Simulation summary

With DFT-LDA, we obtain for In$_{2}$Al$_{3}$As$_{4}$Sb (space group R3m) (remark: doubtful: it includes the strain energy of another functional's geometry) a formation energy per atom of -0.27 eV/atom.
Calculations on hexagonal-diamond Ge (space group P6$_{3}$/mmc) (+1.5% shear, axes [1$\bar{1}$00] and [0001]) with r2SCAN meta-GGA yield a min. optical phonon freq. at Γ (imag. as negative) of 53.57 1/cm.
Calculations on Sn3SSeTe (space group P3m1) with DFT-LDA (remark: doubtful) yield a Hill shear modulus of 33.79 GPa, an E$_{VRH}$ of 85.25 GPa, a stiffness matrix element C11 of 104.3 GPa, a stiffness matrix element C12 of 31.24 GPa, a stiffness matrix element C13 of 46.00 GPa and a stiffness matrix element C33 of 81.65 GPa.
With PET-MAD-S 1.6 (machine-learned potential), we obtain for Ti$_{7}$C$_{3}$N$_{4}$ (space group R3m) ((11$\bar{2}$0)-plane biaxial strain: -0.75%) a mean atomic volume of 9.7 A^3/atom.
With HSE06@PBE, we obtain for NaLiNb2O6 (space group R3) (-1.5% biaxial strain in the (11-20) plane) a calculated minimum direct energy gap of 5.944 eV.
With r2SCAN meta-GGA, we obtain for chalcopyrite MgSiN2 (space group I-42d) a mean atomic volume of 10.5 A^3/atom.
With vdW-DF2, we obtain for Mg$_{2}$NiCd$_{2}$Zn (space group F222) (uniaxial [100] strain of -1%) a density of states within about 0.4 eV of the Fermi energy of 0.345 states/eV per atom, an elastic strain energy of 0.494 meV atom⁻¹ and a σ$_{uniaxial}$ (tensile > 0) of -0.706 GPa.
Calculations on Fe$_{3}$C$_{2}$ (space group I4/mmm) (+1.5% (001) biaxial strain, out-of-plane dimension fixed) with GGA-PBE yield a mean nearest-neighbor separation of 1.888 angstrom, a smallest first-neighbour distance of iron of 1.868 angstrom and a first-shell Fe bond distance (max.) of 2.025 angstrom.
With GGA-PBE, we obtain for CaCu$_{5}$ (space group P6/mmm) a mass density of 6.433 g/cc, a mean nearest-neighbor separation of 2.584 angstrom, a cell parameter a of 5.133 angstrom, a unit-cell parameter c of 4.048 angstrom and a mean distance between the Cu site and its first-shell neighbors of 2.528 angstrom. When it is measured, a = 5.092, c = 4.086 Å (D2d).
With GW (G₀W₀@PBE), we obtain for Ge4SSeTe2 (space group Pm, no. 6) (at 1.5 GPa) a calculated minimum direct energy gap of 0.717 eV.
With WC, we obtain for NiSc (space group Pm$\bar{3}$m) ((001)-plane biaxial strain: +1.5%) a Fermi velocity averaged over the Fermi surface of 5.956 10⁵ m/s.
With GGA-PBE, we obtain for YSc$_{2}$In$_{2}$N$_{5}$ (space group R$\bar{3}$m) ((0001)-plane biaxial strain: +1.6%) an orientationally averaged effective hole mass (harmonic average) of 0.423 mₑ.
Calculations on NaEuCd2 (space group P4/mmm) (on the lattice of NaEuTl2) with GGA-PBE (remark: doubtful) yield a Fermi velocity averaged over the Fermi surface of 3.377 10⁵ m/s and a spin polarization near E$_{F}$ of 10.13 %.
With PET-OMat-S (machine-learned potential), we obtain for Ca$_{6}$BiSbN$_{2}$ (space group Fm$\bar{3}$m) a min. optical phonon freq. at Γ (imag. as negative) of 77.34 1/cm.
With GGA-PBE, we obtain for Ba$_{2}$Al$_{4}$AsP$_{3}$ (space group P2$_{1}$) (uniaxial [100] strain of -0.5%) an orientationally averaged effective hole mass (harmonic average) of 0.678 mₑ, an elastic strain energy of 0.110 meV atom⁻¹ and a σ$_{uniaxial}$ (tensile > 0) of -0.280 GPa.
Calculations on 1T-PtS2 (space group P-3m1) (on the lattice of PtSe2) with PBE+D3(BJ) yield a stiffness matrix element C33 of 8.04 GPa, a stiffness matrix element C44 of 22.23 GPa and a Voigt-Reuss-Hill Poisson ratio ν$_{VRH}$ of 0.072.